{"formula": "Zr4S7Te", "sg": "R3m", "xc": "BLYP", "theoretical band-gap energy [eV]": 0.3}